Formula  System  Functional  Remark  Result
SiO2 on (001) silicon (model 2)  Si dangling bond (backed by three Si, a centre of the Pb family) near the interface, 1.1 Å into the Si from interface 1, total charge 0, reaction: Si-H → bare Si + H in a nearby bond  hybrid DFT (HSE06)  one path at one site in one model; this method missed its lab check  forward barrier height 2.67 eV; back-reaction barrier, E_b,rev 0.69 eV; reaction energy 1.98 eV
a-InGaO (In:Ga = 1:5)  O atom (bonded to 2 In and 1 Ga; 3.79 Å from the defect) at an O vacancy (charge +2; the missing O was bonded to 3 Ga; nearest metals Ga at 2.2 Å, Ga at 2.6 Å, Ga at 2.9 Å, Ga at 3.1 Å and Ga at 3.1 Å)  DFT (r2SCAN)  not checked against measurements; a learned potential made the glass; without the cell's charged background, about 0.2 eV higher per unit of positive charge; with the core hole its sign may differ  initial-state O 1s core-level binding energy shift relative to the O average in the defect-free film -0.04 eV; initial-state O 1s core-level shift (CLS) from the same atom's binding energy in the pristine structure -0.03 eV
reaction Ir(MeCp)(chd)* → Ir(cyclo[C(CH2)CHCHCHCH])(chd)* + H* on Ir(211) precovered with 7.7 NH per nm²  1.82 nm² cell, chd: 1,3-cyclohexadiene  r2SCAN+rVV10//rev-vdW-DF2  the same calculation in rev-vdW-DF2 missed its lab check on clean surfaces' barriers; an adsorbate's ring lies on the surface, and has nearly left its metal  transition-state energy relative to the adsorbed reactant 0.90 eV
ZrF4 (amorphous)  reaction Zr(acac)2* + F* + Sn(acac)2(g) → Zr(acac)3* + SnF(acac)(g) at a top Zr atom (originally bonded to 6 F), 1.39 nm² cell  RPBE//r2SCAN+rVV10  not checked against measurements; a state may be metastable; crowded by its periodic images; one site of one small amorphous model  reaction energy of the ligand's uptake 1.35 eV
substitutional Sc at the Zr site 4.3 Å below the Si-terminated ZrSi2(021) surface  axes c < a < b  rev-vdW-DF2  this method missed its lab check on pure metals  substitution energy E_sub (Sc on the Zr site, elemental solid reference states) 0.39 eV; segregation energy ΔE_seg referenced to a like site 4.6 Å beneath the surface (negative values favour this site) 0.05 eV
a-GaZnO (Ga:Zn = 1:5)  H atom (neighbours Zn at 1.63 Å (which has 3 O), Zn at 1.85 Å (3 O); nearest O at 2.93 and 3.01 Å) at an O vacancy holding one H (charge +1; as H on metal; the missing O was bonded to 4 Zn; nearest metals Zn at 1.8 Å, Zn at 1.9 Å, Zn at 2.6 Å, Zn at 2.7 Å and Zn at 3.1 Å)  DFT (r2SCAN)  such values missed their lab check, which had only other elements; a learned potential made the glass  nuclear quadrupole coupling constant C_Q of ²H 0.058 MHz; EFG asymmetry parameter η 0.30
monoclinic HfO2(010) between platinum(111) electrodes  O atom (bonded to 1 Si at 1.75 Å and 3 Hf at 2.17 to 2.35 Å; bonded to the added Si; 4.1 Å into the monoclinic HfO2(010) from the electrode's outer plane) at Si on Hf's site (3.2 Å into the monoclinic HfO2(010) from the electrode's outer plane) in a stack  PBEsol ΔSCF on r2SCAN geometries  atoms' shifts narrowly missed their lab check; one small model of the interface; atoms move off their sites; the oxide's binding energies are probably too high  O 1s BE (vs. E_F, calibrated to one measured line) 531.44 eV
oxalic acid cleavage of the Mo-O bond in MoO2(OH)-OMoO2OH, a cluster model of MoO3, in aqueous solution  3 further explicit waters, etchant at 1 mol/L, a path on which the metal first binds the new group  ωB97M-V/SMD//B3LYP-D4  this method missed its lab check; the change with temperature is unreliable; rough, as its top isn't a saddle; the metal has fewer neighbors than in many solids, so may react far more easily than its film; the metal may hold too few waters; ωB97M-V's barriers on metals are below measured ones; forms with a further bridge, which can be much lower, were left out  Gibbs free energy barrier at 80 °C (largest rise from the reactants or any preceding minimum) 38.6 kJ/mol; lg(k/s⁻¹) per bond from Eyring theory at 80 °C and c(etchant) = 1 mol/L 7.2